an isolated pair of neutral Cr and I atoms, lowest electronic state found, relative to the separate atoms by scalar-relativistic PBE0 (remark: not checked against measurements) => interaction energy at a separation of 2.2 Å -2.047 eV
SiBr₃CH₃* dissociation to SiBr₃* + CH₃* on Si-terminated TiSi₂ (C54) (111) by RPBE//rev-vdW-DF2 => transition-state energy relative to the gas-phase reactant 2.08 eV
Ir_i in amorphous W₂N, relaxed from the largest voids, site-averaged by r²SCAN (remark: a learned potential made the glass) => Bader effective charge of Ir at the easiest hop's saddle, positive for electron loss -0.62 e, Bader volume of Ir at the saddle point of the lowest-barrier hop 19.8 Å3, magnetic moment of Ir at the easiest hop's saddle 0.0 μB, closest-atom distance from Ir at the transition state of the lowest-barrier diffusion hop 2.11 Å
low-density amorphous InGaZnO₄ (5.24 g/cm³), O atom (bonded to 1 Ga and 3 Zn; to 1 Ga and 2 Zn without the defect; 3.40 Å from the defect) at an O vacancy (charge +2; the missing O was bonded to 1 In, 2 Ga and 1 Zn; nearest metals Ga at 1.9 Å, Ga at 2.0 Å, Zn at 2.1 Å, In at 2.5 Å and Zn at 3.7 Å) by r²SCAN (remark: such values missed their lab check; a learned potential made the glass; includes a lasting rearrangement of the glass) => C_Q(¹⁷O) -1.59 MHz, EFG asymmetry parameter η 0.43
amorphous oxide with a metal composition of In:Ga:Zn = 1:1:2, O atom (neighbours Ga at 1.90 Å (which has 4 O), Ga at 1.90 Å (4 O), Ga at 2.04 Å (4 O); 2.67 Å from the defect) at an O vacancy holding one H (charge -1; as H on metal; the missing O was bonded to 2 Ga and 1 Zn; nearest metals In at 1.8 Å, Zn at 2.1 Å, Ga at 2.7 Å, In at 3.0 Å and Ga at 3.1 Å) by HSE06 ΔSCF on r2SCAN geometries (remark: not checked against measurements; a learned potential made the glass; it may ionize in a larger cell; metals trap two of the electrons, and in HSE06 such forms are almost never as stable as charge +1; without the cell's charged background, about 0.2 eV higher per unit of positive charge) => O 1s BE shift vs. mean O BE of the defect-free film 0.41 eV
supported In_4 cluster on bare MgO(100), lowest in energy among the flat-lying isomers by r2SCAN+rVV10 => minimum In–In distance within the cluster 2.97 Å, shortest bond length to surface O 2.48 Å, net atomic charge summed over the cluster, Bader method -0.19 e, ms of the cluster (Hirshfeld, net) 0.0 μB, binding energy of the cluster to the surface, relative to the free cluster in the same frozen geometry (positive if bound) 2.76 eV
an O vacancy near the interface of GeO2 on Ge(001), 1.9 Å into the amorphous GeO2 from interface 1, total charge 0, reaction: Ge-Ge + H2 → Ge-H + H-Ge by HSE (remark: one path at one site in one model; may include a change elsewhere in the stack; not checked against measurements) => EIS − E(site⁰) − E(H₂, gas) 0.23 eV, energy of the transition state with respect to the neutral site plus free H₂ 2.52 eV, final-state energy relative to the isolated neutral site and gas-phase H₂ 0.66 eV
α-cristobalite SiO₂(101) slab terminated with chlorine at 4.9 atoms/nm², reaction Cl* + aniline → NHPh* + HCl, 1.63 nm² of surface per supercell by r2SCAN+rVV10 (remark: this method missed its lab check on barriers) => activation barrier from the adsorbed state 1.07 eV, apparent barrier (transition state vs. separated reactants) 0.66 eV
H adsorbed on Cu(111), adsorbate density 9.9 H nm⁻² (5/cell), lowest-energy position of the weakest-bound atom, remaining adsorbates on the surface by rev-vdW-DF2 => Δr_max of the host atoms (due to all H in the cell) 0.11 Å, total strain energy of the substrate in the simulation cell, arising from all its H atoms 0.11 eV
[Ga(CH₄N₂S)(H₂O)₅]3+ cation in aqueous media, octahedral, singlet, ligand bound by 1 S; ligand, in any protonation state: thiourea by B3LYP-D4/C-PCM with no outer waters => oxygen–hydrogen bond length for the most positive hydrogen 0.975 Å, vibrational zero-point energy 499.9 kJ mol⁻¹, Ga coordination number 6
two-atom system of uncharged Mg and Y in free space, pair energy minus the sum of the isolated-atom energies, lowest state found by scalar-relativistic Hartree-Fock (remark: not checked against measurements) => interaction energy at a separation of 3 Å 0.406 eV
the third transition state in the aqueous cleavage of the Si-O bond of Si(OH)3-OAl(OH)3⁻ (a cluster model of a silicate of Al) by OH⁻, 3 further explicit waters, etchant at 1 mol/L, associative path; at this point: Si-O breaks by B3LYP-D4/C-PCM (remark: continuum solvation is poor at so high a charge) => Si–O distance to the leaving group 2.221 Å, abs(ν_imag) 119 cm^-1
Si(001)-(2×1) with all other surface sites capped by H, reaction SiHCl3(g) → SiHCl2* + Cl* (dissociative adsorption; SiHCl2 goes to the Ge atom and Cl to the Si atom) at the two atoms of one dimer (bare Si and bare Ge), slab model with a 2.36 nm² lateral cell by RPBE//r2SCAN+rVV10 (remark: not checked against measurements) => reactant adsorption energy (negative if bound) 0.16 eV, energy change on going from the separated reactants to the product -1.22 eV
H₂PO₄⁻ attack on a Zr(OH)₃-OZr(OH)₃ cluster representing ZrO₂ with Zr–O bond rupture in aqueous medium, 3 extra explicit H2O, [etchant] = 1 M, incoming ligand coordinates to the metal first by r2SCAN-D4/SMD//B3LYP-D4 (remark: this method missed its lab check; includes the metal's uptake of water; the metal may hold too few waters; forms with a further bridge, which can be much lower, were left out) => Gibbs free energy of the reactant complex relative to the separated reactants at 25 °C -60.8 kJ mol⁻¹, Gibbs free energy of the first transition state (Zr-O bond formation) relative to the separated reactants at 25 °C -40.0 kJ mol⁻¹, Gibbs free energy of the first intermediate (bond intact, new non-water ligand on the metal) relative to the separated reactants at 25 °C -108.4 kJ mol⁻¹, Gibbs free energy change from the isolated reactants to the second transition state (hydrogen transfer) at 25 °C -78.2 kJ mol⁻¹, G(INT2) − G(separated reactants) at 25 °C (bond intact, new non-aqua ligand on the metal) -97.9 kJ mol⁻¹, ΔG‡ for Zr-O bond formation via TS3 measured from the separated reactants at 25 °C -95.8 kJ mol⁻¹
the reaction Al(N(CH3)2)2* + TiBr4* → Al(N(CH3)2)2Br* + TiBr3* on Al-terminated γ-TiAl(110) by harmonic transition-state theory on RPBE//rev-vdW-DF2 (remark: may include the slab's own magnetism; the program warned about an electronic state; close to its periodic image, so may depend on the cell's size; a lower minimum lies just before the saddle) => log10 of the forward reaction rate per site in s⁻¹ at unit coverages and 200 °C 7.5, log10 of the forward reaction rate per site in s⁻¹ at unit coverages and 300 °C 8.4, log10 of the forward reaction rate per site in s⁻¹ at unit coverages and 400 °C 9.0
gas-phase reaction InMe2(OH) → InMe2 + OH by a collision-limit estimate on CCSD(T)//PBE0-D3(BJ) (remark: not checked against measurements) => log10 of an upper bound on the high-pressure rate constant in s⁻¹ at 200 °C -25.5, log10 of an upper bound on the high-pressure rate constant in s⁻¹ at 300 °C -17.9, log10 of an upper bound on the high-pressure rate constant in s⁻¹ at 400 °C -12.6
hydroxylated (1̄11) surface of monoclinic HfO₂ with 2.3 terminal and 2.3 bridging OH groups per nm², C atom (in C6H15O3Si; bonded to 2 H, O and C; one of 3 alike) of the adsorbed product of the step O-H* + Si(OEt)4 → O-Si(OEt)3* + EtOH, adsorbate coverage of 0.76 per nm² by PBEsol ΔSCF on r2SCAN+rVV10 geometries (remark: its lab check passed, but had no case like this; the product may have lower forms) => C 1s binding energy (referenced to the vacuum level of the adsorbate-free surface, calibrated to one measured line) 291.20 eV
beta-silicon nitride in P6₃/m, oxygen interstitial (Oᵢ), direction-averaged, q = -2, n_def = 1e20 cm⁻³, carrier-phonon scattering not included by r2SCAN + T-matrix and Boltzmann transport (remark: this method missed its lab check on dopants that give free carriers; the defect's scattering is probably a little low; this method makes the pure crystal's conductivity far too high) => LTC at 300 K with the defect modelled as massless and altering only the interatomic force constants 128 W m-1 K-1
interstitial N in the Ru(0001) subsurface, nitrogen overlayer of 5.2 atoms/nm² (3 per cell), most loosely bound atom at its most stable interstitial site within a depth of 2.15 Å, others left adsorbed by RPBE on rescaled rev-vdW-DF2 geometries (remark: the same calculation in rev-vdW-DF2 missed its lab check on pure metals) => energy relative to adsorbed N 1.90 eV
Ta(cyclo[CCHCHCHCH])Cp adsorbed on Si-terminated TaSi2(10-12) by rev-vdW-DF2 (remark: this method missed its lab check) => formation energy relative to Ta(s), CH₄(g) and H₂(g) 9.31 eV
Si-site Al at the commensurate tetragonal WSi₂(110)/TiN(111) heterointerface, Ti-terminated on the TiN side, substitutional at the Si site under greatest compression, 0.71 nm² per solute, 4:9 supercell matching, rotation 0.2°, in-plane strain in TiN of 1.2% and 0.4% by r²SCAN (remark: not checked against measurements; an idealized interface, with no sites tried inside the TiN) => segregation energy E_seg (zero: solute substituting in bulk WSi₂, negative: bound) 0.42 eV
gaseous Ge(O)H, name: hydridooxogermanium by binary-encounter-Bethe (BEB) theory on Hartree-Fock orbitals with an ωB97M-V threshold (remark: not checked against measurements; its ionization threshold is unsure) => electron impact energy at maximum σ_ion 70 eV
hydroxylated α-Al₂O₃(0001) (15.3 bridging OH/nm²), surface O atom (bonded to H and 2 Al, and to Al of the adsorbate; donating 2 H bonds to O; 0.1 Å above the adsorbate-free surface's top heavy atom) beside the adsorbed product of the step O-AlMe2* + O3 → O-AlMe(OOOMe)* (earlier: AlMe3 monomer binds at O-H and loses Me as CH4), adsorbate coverage of 0.73 per nm² by r2SCAN ΔSCF on r2SCAN+rVV10 geometries (remark: its lab check passed, but had no case like this; the product may have lower forms) => O 1s binding energy (referenced to the vacuum level of the adsorbate-free surface, calibrated to one measured line) 536.27 eV, O 1s binding energy shift relative to the substrate peak 2.03 eV, initial-state contribution to the O 1s core-level shift relative to the substrate peak 1.45 eV, O 1s final-state shift vs. the substrate line 0.58 eV
amorphous In₂O₃, O atom (bonded to 3 In; 3.49 Å from the defect) at an O vacancy (charge 0; the missing O was bonded to 4 In; nearest metals In at 1.8 Å, In at 2.2 Å, In at 2.9 Å, In at 3.0 Å and In at 3.1 Å) by HSE06 on r2SCAN geometries (remark: such values missed their lab check; a learned potential made the glass; it may ionize in a larger cell; includes a lasting rearrangement of the glass) => C_Q(¹⁷O) 5.54 MHz